Compound & Case & Method & Remark & Result \\
\hline
Ta at the coincidence interface of Mo(110) with Ta-terminated WC-type TaN(0001) & one solute per 1.05 nm² of interface, lattice-matched at 15:14 surface cells with a 0.4° twist, mismatch strain of 1.4% and -0.7% taken up by TaN & r2SCAN & not checked against measurements; an idealized interface, with no sites tried inside the TaN; the host has moments that may be an artifact & ΔE_seg (free surface) for a solute moving from a bulk Mo substitutional site onto the Mo fracture surface, negative if bound 0.00 eV \\
Pt at the Σ3 (112)[1-10] symmetric tilt grain boundary in bcc Mo & one solute atom per 0.73 nm² & r2SCAN & not checked against measurements & E(solute at its most stable site on either fracture surface) − E(solute on a substitutional site in bulk Mo) -1.32 eV \\
Si at the coincidence-site interface joining Mo(001) to TiN(001) & one solute per 0.79 nm² of interface, lattice-matched at 8:9 surface cells with a 45° twist, mismatch strain of -0.7% and -0.7% taken up by TiN & r2SCAN & not checked against measurements; an idealized interface, with no sites tried inside the TiN & ΔE_seg (free surface) for a solute moving from a bulk Mo substitutional site onto the TiN fracture surface, negative if bound 1.15 eV \\
phosphorus at the coincidence-lattice interface of molybdenum (110) with the (0001) face of β-phase Si3N4 & one solute per 1.05 nm² of interface, lattice-matched at 15:2 surface cells with a 19.5° twist, mismatch strain of 3.6% and 1.5% taken up by Si3N4 & r2SCAN & not checked against measurements; an idealized interface, with no sites tried inside the Si3N4; the fracture surfaces are metastable & ΔE_seg (free surface) for a solute moving from a bulk Mo substitutional site onto the Mo fracture surface, negative if bound -2.57 eV \\
Re segregant at the Al-terminated Mo(110)/α-Al2O3(0001) coincidence interface & one solute per 0.77 nm² of interface, lattice-matched at 11:4 surface cells with a 7.1° twist, mismatch strain of 2.4% and -3.9% taken up by Al2O3 & r2SCAN & not checked against measurements; an idealized interface, with no sites tried inside the Al2O3; the cell's two interfaces act on each other across the thin layer & ΔE_seg (free surface) for a solute moving from a bulk Mo substitutional site onto the Mo fracture surface, negative if bound -0.18 eV \\
Si at the coincidence interface of Mo(110) with bcc Ta(110) & one solute atom per 0.63 nm², matched at 9:8 surface cells, rotated by 19.5°, Ta strained by 1.1% and 1.1% & r2SCAN & not checked against measurements; an idealized interface, with no sites tried inside the Ta; an atom of the conductor has entered the other material & ΔE_seg (free surface) for a solute moving from a bulk Mo substitutional site onto the Mo fracture surface, negative if bound -1.54 eV \\
Zr segregant at the O-terminated Mo(110)/SiO2(0001) coincidence interface (SiO2 as α-quartz) & one solute per 1.19 nm² of interface, lattice-matched at 17:6 surface cells with a 4.7° twist, mismatch strain of -0.9% and -4.3% taken up by SiO2 & r2SCAN & not checked against measurements; an idealized interface, with no sites tried inside the SiO2; the partner has distorted; the conductor would break within itself first; the fracture surfaces are metastable; the bare oxygen-rich face may have a lower form & ΔE_seg (free surface) for a solute moving from a bulk Mo substitutional site onto the Mo fracture surface, negative if bound -1.21 eV \\
W at the coincidence interface of Mo(110) with Si-terminated 3C-SiC(111) & one solute atom per 0.84 nm², matched at 6:5 surface cells, rotated by 19.5°, SiC strained by 2.3% and 0.2% & r2SCAN & not checked against measurements; an idealized interface, with no sites tried inside the SiC; includes a transfer of charge that parted faces wouldn't have & ΔE_seg (free surface) for a solute moving from a bulk Mo substitutional site onto the SiC fracture surface, negative if bound 2.31 eV \\